Simulation summary

| Formula | Space group | System | Theory | Remark | Result | expt. |
|---|---|---|---|---|---|---|
| dissociation of adsorbed CCHCHCCCHO into adsorbed CCHCHCCCO and H on Rh(211) | - | - | r²SCAN+rVV10//rev-vdW-DF2 | not checked against measurements; the slab's lower magnetic state isn't used | reaction energy at infinite separation of the adsorbed species -0.07 eV | - |
| hydroxylated monoclinic ZrO2(-111), with 4.5 bridging OH per nm² | - | recoil ejection of OH from the surface, single 6.595 eV recoil event, entire OH fragment knocked perpendicularly away from the surface, initially held by 2 O–Zr bonds with its O atom 0.39 Å lower than the highest atom, lateral cell area 1.33 nm², 0 K | r²SCAN molecular dynamics | the fragment may still share charge with the slab where its flight was stopped | E_kin,⊥(OH) at t = 6.37 fs 5.72 eV; E_kin,⊥(OH) at t = 13.41 fs 4.35 eV; E_kin,⊥(OH) at t = 20.04 fs 3.39 eV; E_kin,⊥(OH) at t = 28.89 fs 2.57 eV; E_kin,⊥(OH) at t = 39.39 fs 2.02 eV; E_kin,⊥(OH) at t = 49.89 fs 1.70 eV | - |
| alpha-quartz silicon dioxide | P3221, No. 154 | pair made of substitutional aluminum on the silicon site and an oxygen vacancy, lowest-energy configuration for each charge state | r2SCAN | not checked against measurements | relaxation volume for q = -1, E_F at the VBM 4.1 Å3; relaxation volume of the defect with charge -1, electron chemical potential at the CBM -10.8 Å3; strain derivative of the defect formation energy, dE_f/dε, for biaxial tension in the (001) plane, q = -1, E_F at the VBM -28 meV/%; strain derivative of the defect formation energy for uniaxial stress along [100] (tensile strain positive), charge state -1, E_F at the VBM, minimum over defect orientations -25 meV/%; maximum strain derivative of the defect formation energy over orientations, uniaxial tension along [100], charge state -1, Fermi level at the VBM -4 meV/% | - |
| phosphorus–tin neutral-atom pair in isolation | - | lowest-lying electronic state obtained | scalar-relativistic r²SCAN | - | HOMO level at 2 Å separation -6.13 eV; HOMO level at 2.2 Å separation -5.68 eV | - |
| IrO(Me-amd) on Ir(111) | - | Me-amd: N,N'-dimethylacetamidinate | r²SCAN+rVV10//rev-vdW-DF2 | the same calculation in rev-vdW-DF2 missed its lab check | ΔE_f (vs. Ir(s), CH4(g), NH3(g), H2O(g), H2(g)) 4.76 eV | - |
| hole-induced peroxide defect (self-trapped holes, net charge +2) in amorphous In-Ga-Zn oxide of atomic ratio In:Ga:Zn = 2:3:1 | - | in the few-Å vicinity of a VBM O atom, initially threefold coordinated (Zn 1.92 Å, Zn 1.94 Å, In 2.02 Å) | r2SCAN | a learned potential made the glass; not checked against measurements, and a related check on crystals missed; a single hole may be bound too weakly; one site in one model; the holes would rather be in the valence band | effective correlation energy U -0.09 eV | - |
| V_O defect in the interface region of a-SiO2 on a-InGaZnO4, interface model 2 | - | 2.1 Å into the amorphous InGaZnO4 from interface 2, total charge 0, reaction: the O vacancy + H2 → 2 H on its cations | RPBE | one path at one site in one model; the H2 is bound to the site; not checked against measurements | TS energy referenced to the separated reactants, neutral site and gas-phase H2 1.59 eV; relative energy of the final state (zero: separated neutral site and H2 gas molecule) 0.88 eV | - |
| aqueous cleavage of the Hf-O bond of Hf(OH)3-OHf(OH)3 (a cluster model of HfO2) by oxalic acid | - | 3 additional explicit water molecules, 1 M etchant, pathway in which the metal first binds the incoming group | LC-ωPBE-D3(BJ)/SMD//B3LYP-D4 | this method missed its lab check; rough, as its top isn't a saddle; the metal has fewer neighbors than in many solids, so may react far more easily than its film; the metal may hold too few waters; ωB97M-V's barriers on metals are below measured ones; forms with a further bridge, which can be much lower, were left out | overall free-energy barrier ΔG‡ (25 °C, largest climb from the reactants or any earlier minimum) 67.8 kJ mol⁻¹; log10 of the Eyring rate constant per bond (s⁻¹) at 25 °C and 1 M etchant 0.9 | - |
| ordered Hf0.5Zr0.5O2 | Pc, No. 7 | pair made of substitutional carbon on the oxygen site and an oxygen vacancy, polar orthorhombic phase, Hf and Zr in alternate (001) planes, charge +1, spin 1/2, on the O site with 2 Hf and 2 Zr at a mean 2.19 Å and the O site with 2 Hf and 2 Zr at a mean 2.19 Å, about C1 symmetry, nucleus: Hf with 7 O at 2.03 to 2.26 Å, 4.45 Å from the atom with the most spin | HSE06 | this charge is never the stable one; the isotropic part lacks core polarization | ¹⁷⁷Hf principal hyperfine coupling constant (smallest in magnitude) 15.4 MHz; ¹⁷⁷Hf A-tensor eigenvalue of intermediate magnitude 15.6 MHz; ¹⁷⁷Hf A-tensor eigenvalue of largest magnitude 19.6 MHz | - |
| Sn-for-Si substitution at the (110) twin boundary of MnP-structure NiSi | - | areal solute density 1.47 atoms/nm² | RPBE | not checked against measurements | E_seg at the most stable site vs. the same site type in bulk NiSi (negative if bound) -0.11 eV | - |
| amorphous In-Ga-Zn oxide (In:Ga:Zn = 1:3:6) | - | Zn atom (bonded to 4 O; 2.60 Å from the defect) at an O vacancy holding two H (charge +2; as one H on metal and a hydroxyl; the missing O was bonded to 1 Ga and 3 Zn; nearest metals Ga at 1.7 Å, Zn at 2.0 Å, Zn at 2.1 Å, Zn at 2.4 Å and Ga at 3.3 Å) | LAK on r²SCAN geometries | such values missed their lab check; a learned potential made the glass; includes a lasting rearrangement of the glass | zinc-67 quadrupolar coupling C_Q 17.6 MHz | - |
| Al2O3(0001) (α phase, clean surface) | - | ordered monolayer of the alcohol C10H5F17O (R-OH → RO* + H*, R = 1H,1H,2H,2H-perfluorodecyl, H* on a surface anion) | BEEF-vdW on rev-vdW-DF2 geometries | this kind of calculation missed its lab check; at one density or more, a surface atom has sunk, which raises the work function, and another form may be as low | packing density with the lowest energy per molecule among 2.04, 2.56 and 3.41 2.04 molecules/nm² | - |
| gas-phase reaction Y(NEt2)3 + NH3 → Y(NH2)(NEt2)2 + HNEt2 | - | - | transition-state theory on ωB97M-V//PBE0-D3(BJ) | not checked against measurements; the saddle lies below the separated products; the reactants first form a complex; the barrier from the reactants' complex may be much higher | log10 of the pseudo-first-order rate coefficient (s⁻¹) at 400 °C under 100 Pa of the co-reactant 6.6 | - |
| a single Al adatom at a B step (with a triangular microfacet), with Si in every second site of its edge, of Al(111) | - | - | transition-state theory on RPBE with r²SCAN+rVV10's prefactor | the same calculation in r2SCAN+rVV10 missed its lab check on barriers; a lower route may have been missed; the added element's arrangement is assumed | terrace diffusion hop rate per path at 25 °C 8.3e+10 s⁻¹; terrace diffusion hop rate per path at 100 °C 1.8e+11 s⁻¹ | - |
| zinc-blende-type GaN alloyed with Sc at a cation fraction of 50% | - | zero stress, one Ga24Sc24N48 special quasirandom structure (SQS) | HSE06 on r²SCAN+rVV10 geometries | this method missed its lab check | calculated E_g (counting any defect levels) 3.92 eV | - |
| (Zn, Si)-codoped w-GaN with Zn on 8.33% and Si on 8.33% of cation sites | - | 0 GPa, one Ga40Zn4Si4N48 quasirandom supercell, spatially uniform +P to −P switching through P6_3/mmc | PBEsol | the same calculation in r2SCAN+rVV10 missed its lab check; real films switch at far lower fields | intrinsic switching field from the maximum slope of the energy path, forward 39.2 MV/cm; backward intrinsic coercive field (maximum-slope estimate from the switching path) 40.2 MV/cm | - |
| HCOOH adsorbed on the clean Cu(111) surface | - | adsorbed without dissociation, 1.14/nm² | r²SCAN+rVV10 | - | energy cost of deforming the surface to its adsorbed geometry 0.05 eV; energy cost of distorting the adsorbate from its free geometry to its adsorbed geometry 0.07 eV; ΔE_int of the deformed adsorbate and slab -0.72 eV; dispersion component of the adsorption energy from the nonlocal correlation functional -0.21 eV; zero-point energy change upon adsorption (ΔZPE) 0.01 eV; highest harmonic vibrational frequency of the adsorbate 3106 1/cm | - |
| near-interface N dangling bond back-bonded to three Ga atoms in Al2O3/GaN(0001) | - | 1.0 Å into the GaN from interface 2, the N face, (000-1), of GaN against Al2O3, total charge +1, reaction: among the atoms of N-H + H on an anion, a step that breaks N-H, O-H, Al-O, Al-O and Al-O and forms N-H, O-Al and O-H | HISS | one path at one site in one model; a more direct path may be much lower; more than one step, with one saddle converged; the reactants have a lower arrangement; not checked against measurements | activation barrier in the forward direction 0.98 eV | - |
| β-Si3N4(0001) with 6.0 × 10¹⁴ cm⁻² OH and 6.0 × 10¹⁴ cm⁻² NH | - | reaction O-H* + Hf(NMe2)4 → O-Hf(NMe2)3* + HNMe2 (Hf(NMe2)4 = tetrakis(dimethylamido)hafnium) at a full inhibitor layer of bis(dimethylamino)dimethylsilane (bound by SiMe2(NMe2)2 + H* → SiC4H12N* + C2H7N; 2.0 per nm²), less one molecule per cell,, 1.50 nm² surface unit cell | HSE06-D3(BJ)//r²SCAN+rVV10 | not checked against measurements; the separated products may be too high; the slab has a lower form | energy of the separated products relative to the separated reactants -1.80 eV | - |
| SiHCl adspecies on the Si termination of tetragonal MoSi2(112) | - | - | RPBE//rev-vdW-DF2 | the same calculation in rev-vdW-DF2 missed its lab check | formation energy taking SiH4(g), HCl(g) and H2(g) as reference states -0.90 eV | - |
| am-InGaZnO4 | - | Ga atom (with a share of the trapped electrons; neighbours O at 1.88, 1.88, 1.90, 2.07 and 2.09 Å; nearest metal In at 2.93 Å; 2.24 Å from the defect) at an O vacancy (charge 0; the missing O was bonded to 3 In and 1 Ga; nearest metals In at 1.7 Å, In at 2.2 Å, Ga at 2.2 Å, In at 2.3 Å and Ga at 3.5 Å) | LAK on r²SCAN geometries | such values missed their lab check; a learned potential made the glass; it may ionize in a larger cell | ⁷¹Ga QCC (C_Q) -19.8 MHz; asymmetry η_Q of the quadrupole coupling tensor 0.60 | - |
| amorphous ternary oxide containing indium and zinc in a mole ratio of 1 to 2 | - | Zn atom (bonded to 4 O; 2.58 Å from the defect) at interstitial H (charge +1; as a hydroxyl; nearest metals Zn at 2.4 Å, Zn at 2.6 Å, Zn at 2.6 Å, In at 2.7 Å and In at 2.8 Å) | HSE06 on r²SCAN geometries | such values missed their lab check; a learned potential made the glass | zinc-67 quadrupolar coupling C_Q 19.1 MHz | - |
| zinc-blende GaP | F-43m | interstitial Cu | r2SCAN | the spin is unsure; a lower state may be missing | N_unpaired (q = +1) 0.0; N_unpaired (q = 0) 1; m_loc(Cu), q = 0, PAW-sphere projection 0.11 μB | - |
| amorphous 4:1:1 indium-gallium-zinc oxide | - | O atom (bonded to 1 In and 2 Ga; 3.39 Å from the defect) at interstitial H (charge +1; as a hydroxyl; nearest metals Ga at 2.4 Å, In at 2.7 Å, In at 2.7 Å, Ga at 2.9 Å and Ga at 3.1 Å) | r2SCAN | not checked against measurements; a learned potential made the glass; without the cell's charged background, about 0.2 eV higher per unit of positive charge; with the core hole its sign may differ | O 1s binding energy shift in the initial-state approximation, relative to the O mean in the pristine film 0.42 eV; O 1s BE shift (initial state only, same atom, defective minus pristine) -0.01 eV | - |
| a 5-layer stack of MoS2 in AbA BcB CaC AbA BcB stacking | - | sites lettered from the bottom, anions in capitals | HSE06 on r²SCAN+rVV10 geometries | not checked against measurements | difference in mean electrostatic potential at the atomic sites (layer 2 minus layer 1, counted from the bottom) -43.3 mV; difference in mean electrostatic potential at the atomic sites (layer 3 minus layer 2, counted from the bottom) -51.4 mV; difference in mean electrostatic potential at the atomic sites (layer 4 minus layer 3, counted from the bottom) -51.8 mV; difference in mean electrostatic potential at the atomic sites (layer 5 minus layer 4, counted from the bottom) -57.0 mV | - |
| IrSi (iridium monosilicide) | Pnma, No. 62 | (111) surface, outer planes as cut: Si/Ir/Ir/Si at depths of 0.0/0.8/1.1/1.9 Å, axes: 5.6 × 3.3 × 6.3 Å | optB88-vdW//rev-vdW-DF2 | not checked against measurements; the surface reconstructs far from this termination | surface energy 2.25 J/m^2 | - |
| formation of the MoF4Cl⁺/F⁻ ion pair in electron collisions with free MoF5Cl molecules | - | - | r²SCAN-D4//ωB97X-D3(BJ) | not checked against measurements | thermochemical threshold at 0 K 9.97 eV | - |
| the gas-phase dissociative electron attachment e⁻ + MoO2F → MoOF + O⁻ | - | - | B2GP-PLYP-D3(BJ)//ωB97X-D3(BJ) | not checked against measurements | thermochemical threshold at 0 K 5.10 eV | - |
| WSi2 (tungsten silicide) | I4/mmm, No. 139 | (112) surface, outer planes as cut: W/Si/Si/W at depths of 0.0/0.7/1.3/2.0 Å, axes: 3.2 × 3.2 × 7.9 Å | optB88-vdW//rev-vdW-DF2 | not checked against measurements | work function φ 4.14 eV | WSi2 (I4/mmm): work function 4.7 eV (approximate mid-value of reported values) |
| the gas-phase reaction SiH2(PH3) → SiH2 + PH3 | - | - | PBE0-D3(BJ) | not checked against measurements | bond dissociation enthalpy (BDE) at 298 K 124.9 kJ mol⁻¹; ΔS(298 K, 1 bar) for the reaction 135 J/(mol K) | - |
| model native oxide of Cu: Cu2O(100), bridging OH coverage 5.6 per nm² | - | reaction Ru(EtCp)2 → C14H17Ru* + H* (by C-H scission, and then H2O leaves to the gas; Ru(EtCp)2 = bis(ethylcyclopentadienyl)ruthenium) at a full inhibitor layer of acetylacetone (enol) (bound by Hacac + OH* → C5H7O2* + H2O; 2.8 per nm²), less one molecule per cell,, 1.43 nm² surface unit cell | optB88-vdW//r²SCAN+rVV10 | not checked against measurements | E_TS relative to the separated reactants 0.44 eV; activation barrier from the adsorbed state 1.55 eV; shift of the transition-state energy by the inhibitor, inhibited less uninhibited surface, each at its best site -0.05 eV; ΔE_rxn (separated reactants → adsorbed products) -0.49 eV; energy of the separated products relative to the separated reactants -0.21 eV | - |
| CH2CH2I adsorbate on Ni(111) | - | - | rev-vdW-DF2 | this method missed its lab check; some starts fell apart, so it may be short-lived | formation energy taking CH4(g), HI(g) and H2(g) as reference states 1.42 eV | - |